According to r²SCAN+rVV10, gallium phosphide (110) (F$\bar{4}$3m)/hafnium triselenide (001) (P2$_1$/m) has a work of separation of 0.336 J m⁻², a shortest nearest-neighbour distance across the interface of 3.20 Å and an interface dipole potential step ΔV of 0.612 eV.
According to r²SCAN+rVV10, P63/mmc Ru(0001) on Pnma Pt2Ge3(100) has a work of separation of 3.37 J m⁻², a shortest nearest-neighbour distance across the interface of 2.38 Å and a contact potential V$_c$ of 0.345 eV.